Crystal, Symmetry, Case, Functional, Remark, Result
zinc-blende GaAs, F-43m, "O on As's site next to interstitial H, charge +1, spin 1/2, about Cs symmetry, nucleus: As with 4 Ga at 2.45 to 2.46 Å, 2.45 Å from the atom with the most spin", PBEsol on HSE06 geometries, this charge is never the stable one; the isotropic part lacks core polarization; in a test radical the isotropic part was over 25% off the all-electron value, isotropic hyperfine coupling to arsenic-75 33.0 MHz; ⁷⁵As anisotropic HFCC (A∥ − A_iso)/2 12.8 MHz
O out-diffusion at the Al-terminated γ-TiAl(110) surface, -, "indices of the four-atom cell, the most weakly bound atom of an adsorbed layer of 10.2 O atoms/nm² (7 per cell), with the others left on the surface, from its most stable site 2.15 to 5 Å deep to that up to 2.15 Å deep", RPBE + harmonic transition-state theory on rescaled rev-vdW-DF2 geometries and vibrations, not checked against measurements, log₁₀[k(200 °C)/s⁻¹] 2.9; log₁₀[k(300 °C)/s⁻¹] 4.7; log₁₀[k(400 °C)/s⁻¹] 5.9
NiSi, No. 62, "Ir solute, rich limits set by the pure elements or spontaneous vacancies, ignoring other compounds", PBEsol on r2SCAN geometries, the same calculation in r2SCAN missed its lab check, "Q (V_Ni mechanism, equilibrium, Ni-rich, from the most stable site) 4.80 eV; Q (V_Ni mechanism, equilibrium, Si-rich, from the most stable site) 3.62 eV"
polar orthorhombic (Pca21) Hf0.5Zr0.5O2 with Zn on 3.12% of the cation sites and compensating vacancies on 1.56% of the O sites, -, "(001) film at +2% biaxial strain, one quasi-random Zr16Hf15ZnO63 cell, uniform polarization reversal with the polar and spacer layers swapping roles", r2SCAN+rVV10, -, VTS per cation 34.62 Å3; computed bandgap energy (at the transition state) 3.93 eV
AlAs, No. 216, "under a constant hydrostatic tension of 2 GPa, in tension along [111], other stresses relaxed, stress and strain counted from the hydrostatic state", r2SCAN meta-GGA, -, Al-As bond length (most elongated bond of this type) under a tensile strain of 12.5% 2.757 Å; Al-As bond length (most elongated bond of this type) under a tensile strain of 15% 2.845 Å; Al-As bond length (most elongated bond of this type) under a tensile strain of 17.5% 2.946 Å
bilayer of BiTeCl (Te-Bi-Cl from the bottom) on BiTeCl (Cl-Bi-Te from the bottom) midway between AcB CaB and AcB AbC stacking, -, "sites lettered from the bottom, anions in capitals", DFT-LDA, not checked against measurements, energy relative to AcB CaB stacking 29.79 meV per unit cell; vertical distance between the nearest atomic planes of adjacent layers 3.155 Å
first saddle point along the Si–O bond-breaking path for SiH₂(GeH₃)-OH (SiGe cluster model) + HF + H₃O⁺ in water, -, "3 further explicit waters, etchant at 1 mol/L, its parts already together, associative path; at this point: Si-F forms and 3 H transfers", ωB97M-V/SMD//B3LYP-D4, -, WBI of the Si–O bond to the leaving group 0.55; q_IAO(central Si) 0.88 e; IAO charge on the leaving O -0.82 e; Wiberg bond order of the Si–F bond being formed 0.20
"rearranged form of bare monoclinic ZrO2(001), after replacing 0.9 O per nm² by S", -, 1.07 nm² cell, RPBE//r2SCAN+rVV10, -, "vacuum level offset between the modified and unmodified surfaces (modified minus unmodified), referenced to the bulk-like region of the slab 0.12 eV"
am-Ga₂O₃, -, "Ga atom (bonded to 5 O at 1.82 to 2.28 Å), defect-free, quenched sample 6", LAK on r2SCAN geometries, such values missed their lab check; a learned potential made the glass, C_Q(⁷¹Ga) 19.3 MHz
amorphous InGaZnO_x (In/Ga/Zn molar ratio 2/1/2), -, "Zn atom (bonded to 5 O; to 4 O without the defect; 2.71 Å from the defect) at an O vacancy holding one H (charge -1; as H on metal; the missing O was bonded to 2 In and 2 Zn; nearest metals In at 2.0 Å, Zn at 2.0 Å, In at 2.1 Å, Zn at 2.3 Å and Ga at 3.4 Å)", r2SCAN meta-GGA, "such values missed their lab check; a learned potential made the glass; it may ionize in a larger cell; metals trap two of the electrons, and in HSE06 such forms are almost never as stable as charge +1", ⁶⁷Zn C_Q 11.4 MHz; electric-field-gradient (EFG) asymmetry η 0.55
ZnGaInO₄, No. 10, "Zn antisite on the Ga site neighboring a Sn dopant on an In site, with its cations ordered, on the In site with 6 O neighbours at a mean 2.19 Å, net spin 1 μB at charge +1 and 0 μB at charge 0", HSE06 hybrid DFT, such energies were too low in their lab check, "vertical optical emission energy, conduction band to defect, charge +1 before capture 1.56 eV; E_opt (vertical), hole photoionization to the valence band from charge +1 1.46 eV"
In_3 on single-layer MoTe₂, -, "lowest form found, unreacted with the surface", r2SCAN+rVV10, this method missed its lab check, Eb/n relative to isolated adatoms (positive = attractive) 0.25 eV; dissociation energy for loss of one atom as an isolated adatom 0.55 eV; Eb = (E_slab + n E_atom − E_cluster/slab)/n 1.56 eV